Simulation summary

When a surface Co atom (bonded to H and 9 Co, and to Si of the adsorbate; 0.1 Å above the adsorbate-free surface's top heavy atom; one of 6 alike) beside intact adsorbed trisilylamine on clean Co(0001) surface (adsorbate coverage of 1.19 per nm²) is calculated with r²SCAN+rVV10 (remark: at best metastable, as a reacted form is lower), the d_Co-H is 1.59 Å, the d_min(Co–Co) is 2.40 Å, the maximum Co–Co bond length is 2.53 Å and the interatomic distance of the Co-Si bond (substrate to adsorbate) is 2.30 Å.